With LAK on r2SCAN geometries, we obtain for an In atom (with a share of the trapped electrons; neighbours O at 2.12, 2.14 and 2.16 Å; nearest metal Zn at 2.54 Å; 2.86 Å from the defect) at interstitial H (charge -1; as a hydroxyl; nearest metals Zn at 2.3 Å, In at 2.6 Å, Ga at 2.8 Å, In at 2.9 Å and Zn at 3.0 Å) in amorphous In-Ga-Zn-O (In:Ga:Zn = 5:1:3) (remark: such values missed their lab check, which had only other elements; a learned potential made the glass; it may ionize in a larger cell; metals trap two of the electrons, and in HSE06 such forms are almost never as stable as charge +1) a quadrupole coupling C_Q of ¹¹⁵In of 319 MHz and a field-gradient asymmetry η of 0.76.